{"formula": "RbNiFeF6", "sg": "P312", "xc": "HSE06", "sizes of the largest moments within atomic spheres (Fe) [μB]": 4.13, "sizes of the largest moments within atomic spheres (Ni) [μB]": 1.76}